* the reaction Si3H8* → SiH3SiHSiH3* + H* on Si-terminated CoSi2(111) precovered with 9.0 Cl per nm², 1.12 nm² cell: harmonic transition-state theory on r2SCAN+rVV10//rev-vdW-DF2 (remark: the same calculation in rev-vdW-DF2 missed its lab check on clean surfaces' barriers; the surface itself rearranges; the layer rearranges into a higher form than its reference, and a lower one may exist; may include a further rebuilding of the surface) log10 of the forward rate constant in s⁻¹ (200 °C) -13.1, log10 of the forward rate constant in s⁻¹ (300 °C) -8.9, log10 of the forward rate constant in s⁻¹ (400 °C) -5.9, log10 of the backward rate constant in s⁻¹ (300 °C, per site at unit coverages) -0.2, log10 of the reaction probability per collision from the gas (300 °C, if the layer doesn't block it) -22.3
* CoCl$_2$(ad) → CoCl(ad) + Cl(ad) on Al/Co-terminated CoAl(110) precovered with CH$_3$ at 6.6 × 10¹⁴ cm⁻², in-plane cell area 0.91 nm²: harmonic transition-state theory on r2SCAN+rVV10//rev-vdW-DF2 (remark: the same calculation in rev-vdW-DF2 missed its lab check on clean surfaces' barriers; the energy of spin polarization is rev-vdW-DF2's; the layer rearranges into a higher form than its reference, and a lower one may exist; the slab's lower magnetic state isn't used; may be off by tenths of an eV, from the treatment of spin) log10 of the forward rate constant in s⁻¹ (200 °C) 5.3, log10 of the forward rate constant in s⁻¹ (300 °C) 6.6, log10 of the forward rate constant in s⁻¹ (400 °C) 7.5
* ligand release Al(CH$_3$CH(CH$_2$)CH$_3$)I* → AlI* + CH$_3$CH(CH$_2$)CH$_3$* on the Al-terminated D023 ZrAl$_3$(110) slab: harmonic transition-state theory on r2SCAN+rVV10//rev-vdW-DF2 (remark: the same calculation in rev-vdW-DF2 missed its lab check on barriers) log10 of the forward rate constant in s⁻¹ (200 °C) 7.2, log10 of the forward rate constant in s⁻¹ (300 °C) 8.1, log10 of the forward rate constant in s⁻¹ (400 °C) 8.7, log10 of the backward rate constant in s⁻¹ (300 °C, per site at unit coverages) 11.7
* reaction Ru(dmbd)(CO)3* → Ru(CH3C(CH)C(CH2)CH3)(CO)3* + H* on Ru(10-15), dmbd: 2,3-dimethylbutadiene: harmonic transition-state theory on r2SCAN+rVV10//rev-vdW-DF2 (remark: the same calculation in rev-vdW-DF2 missed its lab check on barriers; it probably has a faster way to split) log10 of the forward rate constant in s⁻¹ (200 °C) 8.0, log10 of the forward rate constant in s⁻¹ (300 °C) 8.9, log10 of the forward rate constant in s⁻¹ (400 °C) 9.6, log10 of the backward rate constant in s⁻¹ (300 °C, per site at unit coverages) 0.2
* reaction Ir(cod)(Cp)* → Ir(cyclo[CCH2CH2CHCHCH2CH2CH])(Cp)* + H* on Ir(211) precovered with 7.7 CO per nm², 1.82 nm² cell, cod: 1,5-cyclooctadiene: harmonic transition-state theory on r2SCAN+rVV10//rev-vdW-DF2 (remark: the same calculation in rev-vdW-DF2 missed its lab check on clean surfaces' barriers; may be too fast, as any rise to the separated fragments isn't counted) log10 of the forward rate constant in s⁻¹ (200 °C) 7.5, log10 of the forward rate constant in s⁻¹ (300 °C) 8.5, log10 of the forward rate constant in s⁻¹ (400 °C) 9.1
* reaction HfHCpCl2* → HfCpCl2* + H* on Hf/N-terminated HfN(100): harmonic transition-state theory on rev-vdW-DF2 (remark: this method missed its lab check on barriers) log10 of the forward rate constant in s⁻¹ (200 °C) 3.1, log10 of the forward rate constant in s⁻¹ (300 °C) 4.9, log10 of the forward rate constant in s⁻¹ (400 °C) 6.2, log10 of the backward rate constant in s⁻¹ (300 °C, per site at unit coverages) 10.3
* H$_2$O* + O* → 2 OH* on Rh(211) with 7.5 O/nm² precoverage, in-plane cell area 1.07 nm²: harmonic transition-state theory on optB88-vdW//rev-vdW-DF2 (remark: the same calculation in rev-vdW-DF2 missed its lab check on clean surfaces' barriers; the layer rearranges into a higher form than its reference, and a lower one may exist) log10 of the forward rate constant in s⁻¹ (200 °C, per site at unit coverages) 10.9, log10 of the forward rate constant in s⁻¹ (300 °C, per site at unit coverages) 11.1, log10 of the forward rate constant in s⁻¹ (400 °C, per site at unit coverages) 11.2, log10 of the backward rate constant in s⁻¹ (300 °C, per site at unit coverages) 5.6
* elementary step Si$_3$H$_8$* → SiH$_3$SiH$_2$* + SiH$_3$* on the Si-terminated tetragonal WSi$_2$(112) slab bearing 12.9 O per nm², in-plane cell area 1.24 nm²: harmonic transition-state theory on rev-vdW-DF2 (remark: this method missed its lab check on clean surfaces' barriers; the surface itself rearranges; it may split as it lands; the layer rearranges into a higher form than its reference, and a lower one may exist; may include a further rebuilding of the surface; a lower path may have been missed; no saddle, and the path may rise further) log10 of the forward rate constant in s⁻¹ (200 °C) -19.2, log10 of the forward rate constant in s⁻¹ (300 °C) -13.7, log10 of the forward rate constant in s⁻¹ (400 °C) -9.7
* reaction CuI* → Cu* + I* on Al-terminated θ-CuAl$_2$(001) precovered with 3.4 CH$_3$CH(CH$_2$)CH$_3$ per nm², in-plane cell area 1.46 nm²: harmonic transition-state theory on RPBE//rev-vdW-DF2 (remark: the surface itself rearranges; DFT didn't follow the whole path) log10 of the forward rate constant in s⁻¹ (200 °C) 9.1, log10 of the forward rate constant in s⁻¹ (300 °C) 9.7, log10 of the forward rate constant in s⁻¹ (400 °C) 10.1, log10 of the backward rate constant in s⁻¹ (300 °C, per site at unit coverages) 6.3, log10 of the reaction probability per collision from the gas (300 °C, if the layer doesn't block it) 0.0
* decomposition of SiBrN(CH$_3$)$_2$* into N(CH$_3$)$_2$* + SiBr* on the Si-terminated (021) facet of TiSi$_2$ in the C49 structure (cell axes a < c < b): harmonic transition-state theory on optB88-vdW//rev-vdW-DF2 (remark: the same calculation in rev-vdW-DF2 missed its lab check on barriers) log10 of the forward rate constant in s⁻¹ (200 °C) 10.0, log10 of the forward rate constant in s⁻¹ (300 °C) 10.6, log10 of the forward rate constant in s⁻¹ (400 °C) 11.0, log10 of the backward rate constant in s⁻¹ (300 °C, per site at unit coverages) 7.3
* SiH$_2$Br* → SiHBr* + H* on Si-terminated HfSi(210) (b < c < a): harmonic transition-state theory on r2SCAN+rVV10//rev-vdW-DF2 (remark: the same calculation in rev-vdW-DF2 missed its lab check on barriers) log10 of the forward rate constant in s⁻¹ (200 °C) 9.7, log10 of the forward rate constant in s⁻¹ (300 °C) 10.3, log10 of the forward rate constant in s⁻¹ (400 °C) 10.7, log10 of the backward rate constant in s⁻¹ (300 °C, per site at unit coverages) 11.1
* reaction MoO* → Mo* + O* on Si-terminated Mo$_3$Si(110) precovered with 14.8 Si per nm², in-plane cell area 1.35 nm²: harmonic transition-state theory on RPBE//rev-vdW-DF2 (remark: the surface itself rearranges; an adsorbed state may be short-lived; the layer has a lower arrangement that the search missed; the barrier may be too high, as the path starts above the reactants' lowest state; the saddle has no imaginary mode on a rigid slab; a lower path, on which other bonds change too, may exist) log10 of the forward rate constant in s⁻¹ (200 °C) 5.2, log10 of the forward rate constant in s⁻¹ (300 °C) 6.5, log10 of the forward rate constant in s⁻¹ (400 °C) 7.4
* the reaction Ru(CO)4* → Ru(CO)3* + CO* on Al-terminated RuAl(100) precovered with 14.9 Al per nm², 1.07 nm² cell: harmonic transition-state theory on rev-vdW-DF2 (remark: this method missed its lab check on clean surfaces' barriers; the layer is metastable; may be too fast, as any rise to the separated fragments isn't counted) log10 of the forward rate constant in s⁻¹ (200 °C) 12.1, log10 of the forward rate constant in s⁻¹ (300 °C) 12.2, log10 of the forward rate constant in s⁻¹ (400 °C) 12.2, log10 of the reaction probability per collision from the gas (300 °C) 0.0
* dissociation of adsorbed cyclo[CH$_2$CH$_2$CHCHCH] into adsorbed cyclopentadiene and H on the Si-terminated (110) surface of Mo$_5$Si$_3$: harmonic transition-state theory on optB88-vdW//rev-vdW-DF2 (remark: the same calculation in rev-vdW-DF2 missed its lab check on barriers) log10 of the forward rate constant in s⁻¹ (200 °C) 7.3, log10 of the forward rate constant in s⁻¹ (300 °C) 8.2, log10 of the forward rate constant in s⁻¹ (400 °C) 8.9, log10 of the backward rate constant in s⁻¹ (300 °C, per site at unit coverages) 4.8
* *MoO$_2$I → *MoOI + *O over Mo(111): harmonic transition-state theory on RPBE//rev-vdW-DF2 (remark: a pose with a barely broken bond is lower) log10 of the forward rate constant in s⁻¹ (200 °C) 7.8, log10 of the forward rate constant in s⁻¹ (300 °C) 8.7, log10 of the forward rate constant in s⁻¹ (400 °C) 9.4
* *CH$_3$N(CH$_3$)CH$_2$CH$_2$NCH$_3$ → *CH$_3$N(CH$_3$)CH$_2$CH$_2$NCH$_2$ + *H on NiAl(100) (Al-terminated): harmonic transition-state theory on r2SCAN+rVV10//rev-vdW-DF2 (remark: the same calculation in rev-vdW-DF2 missed its lab check on barriers; the barrier may be too low, as DFT didn't follow the whole path) log10 of the forward rate constant in s⁻¹ (200 °C) 3.6, log10 of the forward rate constant in s⁻¹ (300 °C) 5.2, log10 of the forward rate constant in s⁻¹ (400 °C) 6.4, log10 of the backward rate constant in s⁻¹ (300 °C, per site at unit coverages) -0.1
* reaction AlH$_2$(acac)* → AlH$_2$* + acac* on Al-terminated Ni$_2$Al$_3$(10$\bar{1}$1), acac: acetylacetonate: harmonic transition-state theory on r2SCAN+rVV10//rev-vdW-DF2 (remark: the same calculation in rev-vdW-DF2 missed its lab check on barriers; a bond is so stretched that an adsorbate may be little more than its pieces; the saddle has no imaginary mode on a rigid slab; the barrier may be far too high, as the path may not begin at the reactant's lowest pose) log10 of the forward rate constant in s⁻¹ (200 °C) 3.1, log10 of the forward rate constant in s⁻¹ (300 °C) 4.9, log10 of the forward rate constant in s⁻¹ (400 °C) 6.1
* reaction SiCl$_3$OCH(CH$_2$N(CH$_3$)$_2$)(CH$_3$)* → dmap* + SiCl$_3$* on Ni/Si-terminated NiSi(010) (axes b < a < c), dmap: 1-dimethylamino-2-propoxide: harmonic transition-state theory on rev-vdW-DF2 (remark: this method missed its lab check on barriers; the surface itself rearranges; it probably has a faster way to split; only an estimate, as no saddle converged) log10 of the forward rate constant in s⁻¹ (200 °C) 3.3, log10 of the forward rate constant in s⁻¹ (300 °C) 4.8, log10 of the forward rate constant in s⁻¹ (400 °C) 5.9, log10 of the backward rate constant in s⁻¹ (300 °C, per site at unit coverages) -3.1, log10 of the reaction probability per collision from the gas (300 °C) -2.2
* the reaction CCHCHCHCCHCHC* → CHCHCCHCHC* + CHC* on Pt(111): harmonic transition-state theory on rev-vdW-DF2 (remark: this method missed its lab check on barriers) log10 of the forward rate constant in s⁻¹ (200 °C) 0.1, log10 of the forward rate constant in s⁻¹ (300 °C) 2.5, log10 of the forward rate constant in s⁻¹ (400 °C) 4.1, log10 of the backward rate constant in s⁻¹ (300 °C, per site at unit coverages) 7.0